Simulation summary

We ran rVV10 on ordered GaTe0.5S0.5 (space group C2/m, monoclinic) (remark: without LO-TO splitting) and found that its top optical phonon is 308 cm⁻¹. We ran r²SCAN on titanium orthosilicate (TiSiO4) (space group P-42_1m, tetragonal) and found that its computed widest gap near the Fermi level is 2.033 eV and its computed gap between filled and empty levels is 2.033 eV. We ran GGA-PBEsol on the (001) surface of Zr2NiCu (space group P2_1/m, monoclinic) (11.9 Å thick layer) and found that its work function is 3.2 eV. We ran HSE on the (010) surface of Mg3PtPd (space group Cmcm, orthorhombic) (15.9 Å thick layer) (remark: doubtful: it includes the strain energy of another functional's geometry) and found that its surface energy is 0.6 J/m².